First-principles data

Na3InCr2Se6 (space group C2/m) was studied in r²SCAN+SOC, where its orbital moment μ_L of Cr for spins parallel to [1 0 −0.04] equals -0.002 μB and its Cr orbital magnetic moment (spin quantization axis along b) equals -0.002 μB.
Y6CrGe2S14 (space group P1) was studied in DFT (r2SCAN), where its smallest spin wave velocity equals 0.30 km s⁻¹.
Nb on Hf's site in HfTi3O8 (space group P-1) (in the growth that favours it most) was studied in r²SCAN with HSE06 band edges (remark: further charges may be stable), where its defect formation energy at the valence band maximum (q = +1) equals -3.48 eV.
SrAu2SiTe4 (space group I222) was studied in r²SCAN+rVV10, where its elastic modulus c33 equals 27.3 GPa.
Within r²SCAN+rVV10 with HSE06 band edges, rhombohedral Bi2GeTe4(0001)/triclinic HfZrO4(001) [baddeleyite (001)] (remark: this method missed its lab check) is found to have a ΔE_c (Bi2GeTe4 relative to HfZrO4) of -2.38 eV.
Within r²SCAN+SOC, La2CoPdN (space group P4/mmm) is found to have an orbital contribution to the La magnetic moment with spins oriented along the c axis of -0.003 μB, an orbital contribution to the N magnetic moment with spins oriented along the c axis of -0.002 μB, a m_L(La) with spins along the a direction of -0.001 μB and a m_L(N) with spins along the a direction of 0.002 μB.
InSbS4 (space group Imma) was studied in DFT (r2SCAN), where its vibrational free energy F_vib at T = 298 K equals -8 meV atom⁻¹.
Se at the Al position in amorphous AlN (site average) was studied in hybrid DFT (HSE06) (remark: this method missed its lab check in oxides; a learned potential made the glass; often inside a band), where its vertical charge transition level above the VBM, charge 0 to +1 equals -0.02 eV and its E_C − E_t, vertical transition 0 → +1 equals 3.54 eV.
Within DFT (r2SCAN), Sc2PtCu2AuAl2 (space group P-4m2) is found to have an EFG V_zz (Au) of -1.50 ×10²¹ V/m², an electric field gradient asymmetry η at the gold nucleus of 0.00, an absolute value of eQV_zz/h at the gold nucleus of 19.8 MHz and a highest Au NQR frequency of 9.92 MHz.
The 197Au Mössbauer resonance in Zr3Pt2AuAl3 (space group P-62m) was studied in DFT (r2SCAN), where its Mössbauer quadrupole splitting of gold equals -0.94 mm/s, its EFG V_zz (Au) equals -8.89 ×10²¹ V/m² and its electric field gradient asymmetry η at the gold nucleus equals 0.00.
VPd14Ga (space group P4/mmm) was studied in r²SCAN+SOC, where its m_L(V) with spins along the a direction equals 0.015 μB.
Within r²SCAN+SOC, Sr2CuZnO2Se2 (space group P3m1) is found to have a MAE density of -0.057 MJ/m³, a magnetic anisotropy energy (MAE) of -0.057 meV per magnetic atom and a net spin magnetization of 0.05 T.